ZrCl₄ on unpassivated, bare Pd(111), molecular adsorbate, areal density 0.95 nm⁻² / r²SCAN+rVV10 / length of the shortest adsorbate-to-surface Zr-Pd bond: 2.78 Å / length of the shortest adsorbate-to-surface Cl-Pd bond: 2.41 Å / largest change in Zr-Cl bond length on adsorption: 0.180 Å